r2SCAN predicts that S substituting for O in delafossite CuAlO2 (R-3m) (1 in 14) has a calculated widest gap near the Fermi level of 2.125 eV and a calculated gap between filled and empty levels of 2.125 eV.
OFR2 gives a neutral O interstitial in AgNiTe2 (R-3m) (28-atom cell) a density of states within about 0.4 eV of the Fermi level of 0.537 states/eV per atom.
PBEsol gives the (11-20) surface of Ba2SrZn2Ga2 (R-3m) (9.0 Å film) a density of states within about 0.2 eV of the Fermi level of 0.862 states/eV per atom.
PET-MAD-S 1.6 (machine-learned potential) predicts that Ta3PdPt2 (P4/mmm) has a bulk modulus of 226 GPa.